Simulation summary

Sn substituting for one Si atom at a depth of 0.5 Å in Si-terminated tetragonal MoSi2(112) | rev-vdW-DF2 (remark: this method missed its lab check on pure metals) | energy to substitute tin for silicon, with solid α-tin and solid silicon as reservoirs 0.12 eV | segregation energy relative to the equivalent site 4.4 Å below the surface (negative if this site is favored) -1.67 eV
single N dopant replacing a host atom 2.1 Å under the Ru(0001) surface, relaxed N position: off-site | BEEF-vdW on rescaled rev-vdW-DF2 geometries (remark: the same calculation in rev-vdW-DF2 missed its lab check on pure metals) | substitutional impurity formation energy (μ_N set by gaseous NH3 minus 3/2 H2, μ_Ru by bulk solid Ru) 3.68 eV | segregation energy relative to the equivalent site 4.2 Å below the surface (negative if this site is favored) -0.52 eV
Sn in place of one Si atom 3.1 Å below the Ni-terminated δ-Ni2Si(100) surface, axes b < a < c | RPBE on rescaled rev-vdW-DF2 geometries (remark: the same calculation in rev-vdW-DF2 missed its lab check on pure metals; the clean slab may be magnetic) | energy to substitute tin for silicon, with solid α-tin and solid silicon as reservoirs 1.77 eV
amorphous W4N with one W atom replaced by Sn, site average | PBEsol on r²SCAN geometries (remark: not checked against measurements; a learned potential made the glass) | substitutional formation energy referenced to bulk Sn and bulk W 0.98 eV
single O dopant replacing a host atom 2.5 Å under the Cu(110) surface, relaxed O position: off-site | RPBE on rescaled rev-vdW-DF2 geometries (remark: the same calculation in rev-vdW-DF2 missed its lab check on pure metals) | E_sub (O from H2O(g) − H2(g), Cu to Cu(s)) 2.85 eV | segregation energy relative to the equivalent site 3.7 Å below the surface (negative if this site is favored) -0.03 eV
substitutional Ni at the Ta site 1.2 Å below the Si-terminated TaSi2(10-12) surface | r²SCAN+rVV10 on rescaled rev-vdW-DF2 geometries (remark: the same calculation in rev-vdW-DF2 missed its lab check on pure metals) | substitutional defect formation energy E_f (μ_Ni from ferromagnetic bulk Ni, μ_Ta from bulk Ta) 1.07 eV | segregation energy relative to the equivalent site 4.2 Å below the surface (negative if this site is favored) -1.59 eV
P substituting for one Si atom at a depth of 3.2 Å in Si-terminated Mo3Si(110) | BEEF-vdW on rescaled rev-vdW-DF2 geometries (remark: the same calculation in rev-vdW-DF2 missed its lab check on pure metals) | substitutional impurity formation energy (μ_P set by gaseous PH3 minus 3/2 H2, μ_Si by bulk solid Si) 0.40 eV
Ag on Ti's site in amorphous Ti38B25N37, mean over sites | PBEsol on r²SCAN geometries (remark: not checked against measurements; a learned potential made the glass) | substitutional formation energy referenced to bulk Ag and bulk Ti 4.14 eV